When interstitial O in amorphous InGaZnO4 (cooled at 3 K/ps) (at a site where it rests at charge 0 as a peroxide ion, with O bonded to Ga at 1.92 Å, In at 2.22 Å, and O bonded to Ga at 1.94 Å, In at 2.14 Å) is calculated with HISS (remark: a learned potential made the glass; not checked against measurements, and a related check on crystals missed; a single hole may be bound too weakly; one site in one model), the (0/1-) defect level below the bottom of the conduction band is 0.67 eV, the (1-/2-) defect level below the bottom of the conduction band is 1.40 eV, the (0/1-) defect level above the top of the valence band is 2.83 eV and the (1-/2-) defect level above the top of the valence band is 2.10 eV.
We ran DD-PBE0 on self-trapped holes (a peroxide at charge +2) in amorphous In-Ga-Zn oxide (In:Ga:Zn = 1:2:1) (on atoms within a few Å of an O site at the top of the valence band, originally bonded to Ga at 1.78 Å, Zn at 1.96 Å, In at 2.02 Å) (remark: a learned potential made the glass; not checked against measurements, and a related check on crystals missed; a single hole may be bound too weakly; one site in one model; includes a lasting rearrangement of the glass) and found that its effective U parameter (correlation energy) is -0.67 eV.
We ran r²SCAN-D4/SMD//B3LYP-D4 on the wet-etch step in which aqueous HF cleaves the Si-H bond on silicon (modeled as the cluster Si(SiH₃)(OH)₂-H) (3 further explicit waters, etchant at 1 mol/L, an alternative to the lowest path found, associative path) (remark: this method missed its lab check) and found that its Gibbs energy of activation at 25 °C taken as the largest increase from the reactants or any preceding minimum is 46.4 kJ mol⁻¹.
When dissociative electron capture by gaseous MoH(CO) to form the MoH⁻ anion and neutral CO is calculated with PBE0-D3(BJ)//ωB97X-D3(BJ) (remark: not checked against measurements; a ground state's spin is unsure), the thermodynamic energy threshold E_thr at 0 K is 0.63 eV.
We ran HISS + one-dimensional multiphonon theory with HSE06 coupling on the Cd(Al) defect in AlN (aluminum nitride) (net spin 1 μB at charge 0 and 0 μB at charge -1) (remark: from an extrapolated curve; near or past the s-wave limit, so it only shows fast capture; such values missed their lab check badly, and real capture can be far faster) and found that its hole trapping cross-section at 300 K, direct multiphonon mechanism, trap charge -1 before capture is 2.3e-14 cm².
When a recoiling O atom in Al2O3 (corundum structure, bonded to 4 Al, 190-atom cell at 0 K, kicked along [-0.2 -0.8 1 -0.17], 61° from pointing at a bonded neighbour, on a line that passes 0.9 Å from the Al atom 3.1 Å ahead, one trajectory after a recoil of 24.8 eV) is calculated with HSE06 on r²SCAN geometries (remark: not checked against measurements), the trajectory's peak potential energy above that of the defect-free crystal is 19.76 eV.
We ran HSE06 on r²SCAN+rVV10 geometries on a free-standing (-111) film of 2 cation layers cut from monoclinic (P21/c) HfO2 (with 4 × (O replaced by 2 F) on each face per 44 Å² cell) (remark: this method missed its lab check; it may have no barrier to the lower form; only metastable; the k-mesh can miss a band edge) and found that its IE from the bulk valence band edge (two-face mean) is 10.99 eV.
When gaseous ZnBr⁺ (cation of: zinc monobromide) is calculated with ωB97M-V//ωB97X-D3(BJ), the spin multiplicity of the ground state is 1.
We ran HSE06 on r²SCAN+rVV10 geometries on H on the O sublattice at the 180° domain boundary on (100) in polar orthorhombic HfO₂ (Pca2_1, No. 29) (with the tetragonal pattern reversed and the polar layers in register, charge +1, defect at (0.25, 0.75, 0.25) of the non-polar parent's cell, 3-fold O site, one defect per 51 Å² of wall) (remark: not checked against measurements; uncorrected for its images' field, which can attract the wall) and found that its absolute difference in defect energy between the two domains is 0.005 eV.
We ran r2SCAN meta-GGA on a Ga atom (bonded to 5 O; to 4 O without the defect; 2.77 Å from the defect) at interstitial H (charge +1; as a hydroxyl; nearest metals Zn at 2.3 Å, Zn at 2.3 Å, Zn at 2.7 Å, Zn at 2.7 Å and Ga at 2.8 Å) in amorphous phase of In-Ga-Zn-O with 2:1:3 cation stoichiometry (remark: not checked against measurements; a learned potential made the glass; without the cell's charged background, about 0.2 eV higher per unit of positive charge; with the core hole its sign may differ) and found that its Ga 1s BE shift (initial state only) vs. mean Ga BE of the defect-free film is -0.43 eV and its Ga 1s binding energy shift in the initial-state approximation, relative to the same atom without the defect is -0.25 eV.
When the gas-phase dissociation AlH3(py)⁻ → AlH2(py) + H⁻ (py: pyridine) is calculated with ωB97M-V//ωB97X-D3(BJ) (remark: not checked against measurements), the 0 K dissociation energy is 3.44 eV.
We ran RPBE//rev-vdW-DF2 on the reaction AlH(dmap)* → Al(dmap)* + H* on Cu(111) (dmap: 1-dimethylamino-2-propoxide) (remark: this method puts whole depositions too far uphill) and found that its reaction energy with each species adsorbed separately is -0.20 eV.
We ran HSE06 on r²SCAN geometries on an O atom (neighbours Ga at 1.83 Å (which has 4 O), Zn at 1.95 Å (4 O), Zn at 1.98 Å (4 O); 2.85 Å from the defect) at an O vacancy holding one H (charge -1; as H on metal; the missing O was bonded to 1 In, 2 Ga and 1 Zn; nearest metals Zn at 1.5 Å, Ga at 1.8 Å, Ga at 2.1 Å, Zn at 2.6 Å and In at 3.6 Å) in amorphous phase of In-Ga-Zn-O with 2:3:1 cation stoichiometry (remark: such values missed their lab check; a learned potential made the glass; metals trap two of the electrons, and in HSE06 such forms are almost never as stable as charge +1) and found that its C_Q(¹⁷O) is 5.49 MHz and its ηQ is 0.20.
When a Si atom (bonded to 3 O at 1.61 to 1.66 Å and 1 Si at 2.55 Å; 1.4 Å from the defect's centre; 2.8 Å into the amorphous SiO2 from the interface) at an O vacancy (charge 0; 3.8 Å into the amorphous SiO2 from the interface) in a stack of SiO₂/Si(111) stack is calculated with HSE06 ΔSCF (remark: atoms' shifts narrowly missed their lab check; one small model of the interface; the frozen core made Si's shifts 12% too large in test molecules; includes this model's interface dipole), the binding-energy shift of the Si 2p photoemission line from its mean position in the defect-free Si interior is 3.15 eV.
We ran transition-state theory on r²SCAN+rVV10 on the reaction [C4H9S]* + Hf(NO3)4 → NO3* + [C4H9S]Hf(NO3)3 at a full inhibitor layer of butanethiol (bound by BuSH → C4H9S* + ½ H2; 5.7 per nm²) on clean Ru(0001) (1.57 nm² cell, gas at 10 Pa) (remark: not checked against measurements; from a constrained structure, not a true saddle; the adsorbed precursor is ionized, so this holds only at about one per cell; the final products' energy is unknown; with estimated vibrations) and found that its log10 of the net rate per site in s⁻¹ at 150 °C, ignoring competing reactions is -39.9, its log10 of the net rate per site in s⁻¹ at 250 °C, ignoring competing reactions is -32.7 and its log10 of the net rate per site in s⁻¹ at 350 °C, ignoring competing reactions is -27.7.
When the 180° (213̄0) domain wall in wurtzite AlN containing a V_Al–O_N defect complex (an IDB* with a kink every 2½ cells, whose step moves those kinks, charge -2, defect at (0.333, 0.667, 0) and (-0.333, 0.333, 0) of the non-polar parent's cell, one defect per 82 Å² of wall) is calculated with PBEsol on r²SCAN+rVV10 geometries (remark: not checked against measurements; uncorrected for its images' field, which can attract the wall), the Eb to the domain wall (positive if attractive) is 0.569 eV and the absolute difference in defect energy between the two domains is 0.000 eV.
When the gas-phase ion-pair formation e⁻ + AlH2(OEt) → AlH(OEt)⁺ + H⁻ + e⁻ is calculated with PBE0-D3(BJ)//ωB97X-D3(BJ) (remark: not checked against measurements), the thermodynamic energy threshold E_thr at 0 K is 9.65 eV.
When Cᵢ-Sn(Si) in Si (silicon) (charge +1, spin 1/2, about Cs symmetry, nucleus: Si with 1 C at 1.83 Å, 3 Si at 2.33 to 2.65 Å and 1 Sn at 2.70 Å, 1.83 Å from the atom with the most spin) is calculated with HSE06 hybrid DFT (remark: sensitive to the k-mesh), the site spin magnetisation (Voronoi-cell integration) is 0.012 electrons, the s-orbital spin population in the atom's PAW sphere is -0.004 electrons, the Np↑ − Np↓ in the atom's PAW sphere is -0.011 electrons and the integrated d spin density inside the atomic PAW sphere is 0.014 electrons.
We ran CCSD(T)//PBE0-D3(BJ) on the gas-phase reaction CH3 → CH2 + H and found that its enthalpy change for the reaction at 298 K is 460.4 kJ mol⁻¹.
We ran PBE0-D3(BJ)//ωB97X-D3(BJ) on the gas-phase dissociative ionization e⁻ + Ge(NH2)2 → Ge(NH2)⁺ + NH2 + 2 e⁻ (remark: not checked against measurements) and found that its thermodynamic energy threshold E_thr at 0 K is 10.39 eV.
We ran unimolecular rate theory on PBE0-D3(BJ) on gaseous Al(CH3CH2CH2CH2)(CH3)2 (10 Pa in 100 Pa of N2) (remark: the same calculation in ωB97M-V missed its lab check on main-group rates) and found that its log10(total rate constant/s⁻¹) for single-step unimolecular thermal decomposition at 100 °C is -3.3, its log10(total rate constant/s⁻¹) for single-step unimolecular thermal decomposition at 200 °C is 0.2, its log10(total rate constant/s⁻¹) for single-step unimolecular thermal decomposition at 300 °C is 2.5, its log10(total rate constant/s⁻¹) for single-step unimolecular thermal decomposition at 400 °C is 4.1 and its temperature giving a total first-order rate constant of 0.01 s⁻¹ for one-step unimolecular decomposition is 130 °C.
We ran DFT-LDA on h-BN-like GaN with 8.33% La substitution on the cation sublattice, layers constrained to be planar (clamped to the wurtzite phase's (0001) plane at +1% biaxial strain, one quasi-random Ga44La4N48 cell) (remark: not checked against measurements) and found that its a-axis lattice parameter is 3.255 angstrom and its cell parameter c is 5.082 angstrom.
When gaseous RhCl(OH)⁻ (triplet, anion of: chloro(hydroxo)rhodium) is calculated with ωB97M-V//ωB97X-D3(BJ) (remark: the singlet is spin-contaminated, so the true gap is probably about twice this), the electronic energy difference (singlet minus triplet) is 0.31 eV.
When half-Heusler MgPdSb (r2SCAN structure) is calculated with DFT (PBEsol), the resistivity–mean free path product, constant-λ approximation is 11.4 ×10⁻¹⁶ Ω m².
When one added water molecule (whole or as two hydroxyls) in amorphous In-Ga-Zn oxide (In:Ga:Zn = 3:2:1) (at a site beside a void where it rests at charge 0 as two hydroxyls, with O bonded to Ga at 1.96 Å, In at 2.11 Å, and O bonded to Ga at 2.01 Å, Zn at 2.15 Å, In at 2.28 Å, Fermi level at the conduction band minimum, against water vapour) is calculated with HISS (remark: a learned potential made the glass; not checked against measurements, and a related check on crystals missed; without dispersion; one site in one model), the E_f (q = 0) is -1.38 eV.
When the reaction Mg* + 2 Cl* + PEt3(g) → Mg vacancy + MgCl2(PEt3)(g) at a top Mg atom (originally bonded to 5 Cl) on (101̄4) MgCl₂ surface (1.56 nm² cell) is calculated with r²SCAN+rVV10 (remark: not checked against measurements), the overall ΔE per removed atom is 2.09 eV.
When water-induced Si–Ge bond scission in aqueous SiH(GeH₃)(SiH₃)-GeH₃ (a molecular model of SiGe) (3 further explicit waters, in pure water, associative path) is calculated with ωB97M-V/C-PCM//B3LYP-D4 (remark: this method missed its lab check; no saddle was found, so a constrained structure stands in for it), the Gibbs free energy of TS2 (Si–Ge bond cleavage) relative to the separated reactants at 25 °C is 136.0 kJ mol⁻¹.
When the gas-phase dissociative ionization e⁻ + SnHMe2 → SnMe2 + H⁺ + 2 e⁻ is calculated with PBE0-D3(BJ)//ωB97X-D3(BJ) (remark: not checked against measurements), the thermodynamic energy threshold E_thr at 0 K is 15.58 eV.
We ran r²SCAN with HSE06 band edges on the Bᵢ defect in α-gallium(III) oxide (remark: a lower state may be missing; the host's gap may be too narrow) and found that its (3+/1+) defect level above the top of the valence band is 4.36 eV and its (3+/1+) defect level below the bottom of the conduction band is 0.27 eV.
We ran r2SCAN meta-GGA on a Ga atom (neighbours O at 1.82, 1.83, 1.88 and 2.01 Å; nearest metal In at 2.85 Å; 3.61 Å from the defect) at an O vacancy holding one H (charge 0; as H on metal; the missing O was bonded to 3 Ga; nearest metals Ga at 1.7 Å, Ga at 1.9 Å, Ga at 2.2 Å, In at 3.1 Å and Ga at 3.4 Å) in amorphous InGaO_x (In/Ga = 1/5) (remark: not checked against measurements; a learned potential made the glass; this method's Ga and In couplings were 30 to 70% too small in two measured radicals; the isotropic part lacks core polarization; this form is never the stable one in HSE06) and found that its isotropic hyperfine coupling a_iso of gallium-69 is 187 MHz, its smallest-magnitude principal value of the ⁶⁹Ga hyperfine tensor is 177 MHz, its ⁶⁹Ga hyperfine tensor eigenvalue of second-largest magnitude is 178 MHz and its ⁶⁹Ga HFC tensor principal value of greatest magnitude is 204 MHz.
When the ligand transfer F* + BCl3 → Cl* + BFCl2, which hands Cl to the added Al atom (originally bonded to 5 F; already with 2 Cl in place of as many F) on α-AlF₃(011̄2) with one extra AlF₃ formula unit (1.92 nm² cell) is calculated with HSE06-D3(BJ)//r²SCAN+rVV10 (remark: r2SCAN+rVV10 missed its lab check on barriers; a higher saddle may lie on the way; the barrier may be largely the molecule's release from another site), the reaction barrier with respect to the adsorbed reactant is 1.46 eV, the transition-state energy vs. reactants at infinite separation is 0.43 eV and the Ea,overall (largest rise from any state to a later one, incl. desorption) is 1.46 eV.
When W((CH3)3CN)2(N(CH3)2) adsorbed on Si-terminated tetragonal WSi2(112) is calculated with RPBE//rev-vdW-DF2 (remark: the same calculation in rev-vdW-DF2 missed its lab check), the reaction energy to form it from solid tungsten and gaseous CH₄, NH₃ and H₂ is 9.65 eV.